Computed values

cubic Co3VN (space group Pm-3m) was studied in PBE, where its magnetic moment equals 0.96 μB/atom.
Within PBE, B2 FeCo (ε_biax = +1% in the (001) plane) is found to have a magnetic moment of 2.27 μB/atom. As measured, unstrained FeCo (CsCl type (B2), Pm-3m) has a saturation moment per atom of 2.35 μB (atomically ordered).
Within rev-vdW-DF2, trigonal V4SSeTe6 (space group P3m1) (remark: doubtful) is found to have a magnetic moment of 0.27 μB/atom.
trigonal CoFe5Se6 (space group P-3m1) (+1.5% axial strain in the [11-20] direction) was studied in PBE, where its magnetic moment equals 1.07 μB/atom.
Within LAK, CaCoSi2O6 (space group C2/c) (spins ferromagnetic) is found to have a magnetic moment of 0.30 μB/atom.
monoclinic ZnCoS2 (space group Cm) was studied in PBEsol, where its magnetic moment equals 0.00 μB/atom.
B2 ZnMn (space group Pm-3m) (ε_biax = +1.6% in the (001) plane) was studied in PBE, where its magnetic moment equals 0.00 μB/atom.
orthorhombic Cr2PAs (space group Pmn2_1) (+2% axial strain in the [010] direction) was studied in LDA, where its magnetic moment equals 0.41 μB/atom.
Within PBE, monoclinic CuNi (space group C2/m) (applied [001]–[010] shear of +1.2%) is found to have a magnetic moment of 0.09 μB/atom.
monoclinic CrNaF4 (space group P2_1/c) was studied in PBE+U, where its magnetic moment equals 0.00 μB/atom.
tetragonal Pb2Co2Y (space group I4/mmm) was studied in RPBE, where its magnetic moment equals 0.29 μB/atom.
Within PBEsol, Ru2FeNi (space group C2/m) (+2.4% biaxial strain in the (001) plane, other dimensions held) is found to have a magnetic moment of 0.57 μB/atom.
Within PBEsol, a free-standing 2D crystal of LaNdBr4 (+3% equibiaxial in-plane strain) is found to have a magnetic moment of 0.71 μB/atom.
Within optB86b-vdW, tetragonal NbVO4 (space group P-4m2) (lattice fixed to that of LuNbO4) is found to have a magnetic moment of 0.33 μB/atom.
A free-standing 2D crystal of Ni2CdBr6 (-1% in-plane uniaxial strain perpendicular to the shortest lattice vector) was studied in LDA, where its magnetic moment equals 0.44 μB/atom.
layered perovskite MnRb2F4 (+1.5% biaxial strain parallel to (001), zero out-of-plane strain) was studied in PBEsol, where its magnetic moment equals 0.00 μB/atom.
CoAl (space group R-3m) (+2% biaxial strain in the (0001) plane, other dimensions held) was studied in LAK, where its magnetic moment equals 0.77 μB/atom.
Within PBE+U, hexagonal Cd6Gd2Si3 (space group P-62m) is found to have a magnetic moment of 0.00 μB/atom.
FePtPdNi (space group Cmmm) was studied in AM05, where its magnetic moment equals 1.07 μB/atom.
Within r2SCAN, monoclinic CrCuO2F2 (space group P2_1/m) is found to have a magnetic moment of 0.43 μB/atom.
Within r2SCAN, monoclinic CrNaS2O8 (space group C2/m) is found to have a magnetic moment of 0.25 μB/atom.
B2 MnPd (space group Pm-3m) (+0.5% biaxial strain in the (001) plane) was studied in PBEsol, where its magnetic moment equals 0.00 μB/atom.
Within WC, cubic Ni2CoFe (space group F-43m) (at a pressure of 9 GPa) is found to have a magnetic moment of 1.37 μB/atom.
Within rev-vdW-DF2, trigonal MoVSe3Te (space group P3m1) is found to have a magnetic moment of 0.14 μB/atom.
Within PBE, a free-standing 2D crystal of CuClBr is found to have a magnetic moment of 0.31 μB/atom.
Within PBEsol, monoclinic VHfSe4 (space group Pc) is found to have a magnetic moment of 0.17 μB/atom.
cubic BiCo2Ti (space group Fm-3m) was studied in r2SCAN, where its magnetic moment equals 0.72 μB/atom.
Within PBE+U, rhombohedral AlFeBi2O6 (space group R3) (remark: not the ground state) is found to have a magnetic moment of 0.50 μB/atom.
Within PBEsol, orthorhombic Ni5Pt4Fe2Mn (space group Pmmm) (+1% axial strain in the [100] direction) is found to have a magnetic moment of 1.19 μB/atom.
tetragonal TaTi2KO6 (space group P4mm) (lattice fixed to that of KSc2TaO6) was studied in HSEsol, where its magnetic moment equals 0.19 μB/atom.
monoclinic FeSrPO5 (space group C2) was studied in PBE+U, where its magnetic moment equals 0.21 μB/atom.
Within RPBE, FeCrSi2 (space group P21) (+3% uniaxial strain along [100]) is found to have a magnetic moment of 0.24 μB/atom.